First-principles data

compound & case & functional & remark & incorporation energy at the lowest-energy site (relative to the isolated gas species, negative if bound, median of 5 supercells) [eV] \\
\hline
porous OSG low-k dielectric (SiCOH) with Si:CH3 = 3:2 (represented by Si₂₇C₁₈O₄₅H₅₄) & one N2 molecule & r2SCAN on r2SCAN+rVV10 geometries & not checked against measurements; the glass is a bond-switching model & -0.04 \\